Simulation summary

With HSE06, we obtain for SrWGaO₅ in C2/c a density of states within about 0.4 eV of the Fermi energy of 0.207 states/eV per atom. Calculations on BaSr4Ca8 in C2/m with optB88-vdW yield a density of states within about 0.4 eV of the Fermi energy of 1.346 states/eV per atom. Calculations on Ni7Ge in Fm-3m with SOGGA11 yield a density of states within about 0.4 eV of the Fermi energy of 1.492 states/eV per atom, a spin polarization near the Fermi level of -38.70 % and a maximum local spin moment of 0.591 Bohr magnetons. Calculations on PbCuAsF in P4/nmm with r²SCAN+SOC yield a density of states within about 0.4 eV of the Fermi energy of 0.327 states/eV per atom. With rMS-RPBEl, we obtain for a W-on-Pt substitution in L12-ordered Fe₃Pt (substitution level 1/8) a density of states within about 0.4 eV of the Fermi energy of 0.993 states/eV per atom, a spin polarization near the Fermi level of -48.44 %, a net spin magnetic moment per cell of 64 Bohr magnetons and a maximum local spin moment of 2.736 Bohr magnetons. With PBEsol, we obtain for a neutral Ge monovacancy (site 2 of 2) in BaLaRu₂Ge₂ in P4mm (periodic cell with 24 atoms) a density of states within about 0.4 eV of the Fermi energy of 0.732 states/eV per atom. With PBEsol, we obtain for YRuPO in P4/nmm a density of states within about 0.4 eV of the Fermi energy of 0.289 states/eV per atom. Calculations on Sr₂AuIn₆ in P3̄ with WC yield a density of states within about 0.4 eV of the Fermi energy of 0.480 states/eV per atom. With PBEsol, we obtain for Mo₄NiCuAl₁₀ in Pmmm a density of states within about 0.4 eV of the Fermi energy of 0.464 states/eV per atom. Calculations on a neutral Ar interstitial in Zr3S in P1 (32-atom cell) with MGGAC yield a density of states within about 0.4 eV of the Fermi energy of 0.684 states/eV per atom. With HSE12s, we obtain for a Be-on-Sn substitution in A15 Mo₃Sn in Pm3̄n (substitution level 1/8) a density of states within about 0.4 eV of the Fermi energy of 0.443 states/eV per atom. Calculations on a neutral Pd monovacancy (site 4 of 4) in Pd₉AuSn₂ in P4/mmm (periodic cell with 24 atoms) with PBEsol yield a density of states within about 0.4 eV of the Fermi energy of 0.744 states/eV per atom. Calculations on Pb substituting for Sb in Zr6VSb2 in P31m (1 in 6) with MS-PBEl yield a density of states within about 0.4 eV of the Fermi energy of 0.873 states/eV per atom. With PBEsol, we obtain for an In-on-Si substitution (next to 6 Pd and 3 Sc) in ScHfPd₄Si₂ in Amm2 (substitution level 1/8) a density of states within about 0.4 eV of the Fermi energy of 0.460 states/eV per atom. Calculations on a Lu-on-Y substitution in Y₂CuO₄ in Cmce (substitution level 1/8) with r²SCAN+SOC yield a density of states within about 0.4 eV of the Fermi energy of 0.138 states/eV per atom. With HSE06, we obtain for a neutral Si monovacancy in Co₉B₂Si₄ in I4̄2m (periodic cell with 30 atoms) a density of states within about 0.4 eV of the Fermi energy of 0.175 states/eV per atom, a spin polarization near the Fermi level of 20.52 %, a net spin magnetic moment per cell of 19.99 Bohr magnetons and a maximum local spin moment of 1.759 Bohr magnetons.